* Li5MgSbTe2 (P3m1): r²SCAN+rVV10 calculated bandgap energy 1.85 eV
* hafnium carbonate (P21/c): r²SCAN+rVV10 calculated bandgap energy 4.15 eV
* O1-cobalt dioxide: r²SCAN+U calculated bandgap energy 1.37 eV
* Ga2Ge (Pmna): r2SCAN calculated bandgap energy 0.00 eV